{"formula": "HfTiGe2Si2 (100)", "sg": "C2", "case": "d_slab = 8.8 Å", "xc": "GGA-PBE", "mean nearest-neighbour distance [angstrom]": 2.602, "distance between the top and bottom atomic planes of the slab [angstrom]": 6.771, "minimum distance between any two atoms [angstrom]": 2.571}
{"formula": "1T-hafnium disulfide", "sg": "P-3m1", "case": "freestanding sheet, N = 4 layers", "xc": "PBE+D3(BJ)", "mean nearest-neighbour distance [angstrom]": 2.537, "vertical distance between the top and bottom atoms [angstrom]": 20.19, "mean layer spacing [angstrom]": 5.761}